{"formula": "B4 zinc oxide", "case": "Tc at the Zn position, energetically preferred configuration in each charge state", "xc": "DD-r2SCAN", "remark": "the spin is unsure; not checked against measurements", "(2+/+) thermodynamic transition level above the valence band edge [eV]": 2.04, "pressure coefficient of ε(+2/+1) − EV [meV/GPa]": -2, "pressure coefficient of EC − ε(+2/+1) [meV/GPa]": 17}
{"formula": "MgZnSe2", "sg": "P-4m2", "case": "Sc on Mg's site, an ordered alloy", "xc": "DD-RSH-CAM", "remark": "less sure for a partly filled d or f shell; this method missed its lab check", "(+/0) thermodynamic transition level above the valence band edge [eV]": 3.29, "(+/0) thermodynamic transition level below the conduction band edge [eV]": 0.46}
{"formula": "Ta3N5", "sg": "Cmcm", "case": "Pt on Ta's site, on the 8f site with 6 N neighbours at a mean 2.09 Å", "xc": "r2SCAN with HSE06 band edges", "remark": "spin-orbit coupling matters here, and is left out; less sure for a partly filled d or f shell", "(3+/-) thermodynamic transition level above the valence band edge [eV]": 0.93, "(3+/-) thermodynamic transition level below the conduction band edge [eV]": 1.34}
{"formula": "zinc-blende InP", "sg": "F-43m", "case": "In on P's site, net spin 3 μB at charge +1 and 2 μB at charge 0", "xc": "DD-r2SCAN", "(+/0) thermodynamic transition level above the valence band edge [eV]": 0.69, "(+/0) thermodynamic transition level below the conduction band edge [eV]": 0.78}